Calculated properties

We ran DFT (r2SCAN) on WErC₂ [Pnma] and found that its volume is 12.7 Å³/atom.
When InMg₂CuS₄ [Pmn2₁] is calculated with DFT (r2SCAN), the volume is 22.0 Å³/atom.
We ran DFT (r2SCAN) on CaZn4O5 [P3m1] and found that its density is 4.93 g/cm³, its energy above competing phases is 98 meV/atom and its cohesive energy is 4.05 eV/atom.
When stannic sulfide (SnS₂) [P4₂/mnm] is calculated with DFT (r2SCAN), the density is 4.31 g/cm³, the energy above competing phases is 179 meV/atom, the cohesive energy is 3.37 eV/atom and the states at Fermi level is 0.05 per eV per atom. In the lab, SnS2 (P-3m1) shows a cohesive energy of 3.49 eV per atom (heats of formation). In the lab, SnS2 (hexagonal, P-3m1) shows a density of 4.5 g/cm³.
When Ga2GeS [I-42d] (temperature: 300, mass of: S, mass: 79.0) is calculated with Boltzmann equation in r2SCAN+rVV10, with S's mass set to 79, the share of the lattice thermal conductivity that is tunnelling between modes at 300 K by the Boltzmann equation in r2SCAN, with one element's mass changed is 2.00 %, the share of the heat-carrying phonons' scattering that is by four-phonon collisions at 300 K by the Boltzmann equation in r2SCAN, with one element's mass changed is 9.0 %, the free path beyond which half of the heat is carried at 300 K by the Boltzmann equation in r2SCAN, with one element's mass changed is 86.3 nm, the lattice thermal conductivity along a at 300 K by the Boltzmann equation in r2SCAN, with one element's mass changed is 10.60 W/(m K), the lattice thermal conductivity along b at 300 K by the Boltzmann equation in r2SCAN, with one element's mass changed is 10.60 W/(m K) and the lattice thermal conductivity along c at 300 K by the Boltzmann equation in r2SCAN, with one element's mass changed is 10.07 W/(m K).
When HfSc₅N₄ [C2/m] is calculated with DFT (r2SCAN), the bulk modulus is 152 GPa.
We ran the Bethe-Salpeter equation (on r2SCAN's bands) on β-potassium silyl and found that its binding energy of the lowest singlet exciton by the Bethe-Salpeter equation is 0.591 eV, its height of the lowest singlet exciton above the lowest triplet is 535.0 meV, its best-polarised oscillator strength of the first bright exciton is 9.0 per nm³, its total oscillator strength of the first bright exciton is 2.99 per nm³, its separation of the lowest singlet from the first that isn't dark is 18 meV and its height of the first bright exciton above the lowest singlet is 18 meV.
We ran r2SCAN's bands fitted to HSE06's (with spin-orbit coupling) on Ga4Sb2S9 [P-3c1] and found that its band gap of the bands used, in HSE06 with spin-orbit coupling is 0.88 eV.
When Ti₃La₄O₁₂ [R3̄] is calculated with HSEsol, the net moment is 0.00 μB/atom.
We ran DFT (r2SCAN) on chalcopyrite AgGaSe2 [I-42d] (carriers: holes, per-atom: 0.1) and found that its superconducting temperature with 0.1 holes per atom in r2SCAN is 0.2 K, its superconducting temperature by anisotropic theory with 0.1 holes per atom in r2SCAN is 0.3 K, its electron-phonon coupling λ with 0.1 holes per atom in r2SCAN is 0.38 and its logarithmic mean energy of the phonons that couple with 0.1 holes per atom in r2SCAN is 8.2 meV.
When Li₅NCl₂ [R3̄m] is calculated with hybrid DFT (HSE06), the calculated least direct gap is 3.15 eV.
When β-beryllium monoxide is calculated with Boltzmann equation in r2SCAN, the share of the lattice thermal conductivity that is tunnelling between modes at 300 K by the Boltzmann equation in r2SCAN is 0.16 %, the ratio of the best direction's lattice thermal conductivity to the worst's at 300 K by the Boltzmann equation in r2SCAN is 1.84, the lattice thermal conductivity in its worst direction at 300 K by the Boltzmann equation in r2SCAN is 160.80 W/(m K), the mean width of the phonons, as a share of their frequency, in r2SCAN at 300 K is 0.3 % and the mean lattice thermal conductivity at 300 K by the Boltzmann equation in r2SCAN is 206.08 W/(m K). In experiments on BeO (P63mc), the thermal conductivity is 2.5 W/(cm K) (approximate).